r²SCAN gives Pd and Ti on each other's sites in L21 InPd2Ti (charge: 0) an energy to exchange two nearby atoms of 0.70 eV.

r²SCAN gives Gd and Ta on each other's sites in GdTaO4 [P2/c] (charge: 0) an energy to exchange two nearby atoms of 2.87 eV.

r²SCAN gives Rh and Sc on each other's sites in O6RhScSr3 [R-3c] (charge: 0) an energy to exchange two nearby atoms of 2.14 eV.

r²SCAN gives F and S on each other's sites in α-FSY [P4/nmm] (charge: 0) an energy to exchange two nearby atoms of 2.23 eV.